Calculated properties

Calculations on the reaction C4H10N* → C4H8 + NH2* at a full inhibitor layer of butylamine (bound by BuNH2 → C4H10N* + ½ H2; 5.9 per nm²) on pristine Mo(110) (slab cell with a surface area of 1.54 nm²) with optB88-vdW//r2SCAN+rVV10 (remark: r2SCAN+rVV10 missed its lab check on layers' densities and losses) yield a heat of reaction at the DFT energy level (ΔE), to adsorbed products of 1.04 eV, a reaction energy with products at infinite separation of 1.62 eV and an energy of desorption of the volatile product of 0.58 eV.